Compound, Space group, Theory, Result
In3P2As, Imm2, GFN1-xTB (tight binding), "isotropic shear modulus μ (Hill approximation) 21.44 GPa; aggregate Young's modulus Y (VRH) 57.69 GPa; Poisson's ratio from the Hill-averaged bulk and shear moduli 0.346; calculated Vickers hardness (empirical relation) 3.237 GPa; polycrystalline P-wave velocity 4.293 km s⁻¹; speed of sound (shear waves, polycrystal) 2.085 km s⁻¹"
BaPbSn2O6, Pmm2, MACE-MPA-0 (machine-learned potential), "isotropic shear modulus μ (Hill approximation) 73.34 GPa; aggregate Young's modulus Y (VRH) 182.5 GPa; Poisson's ratio from the Hill-averaged bulk and shear moduli 0.244; polycrystalline P-wave velocity 5.290 km s⁻¹; speed of sound (shear waves, polycrystal) 3.077 km s⁻¹; Debye temperature from elastic constants 416.5 K"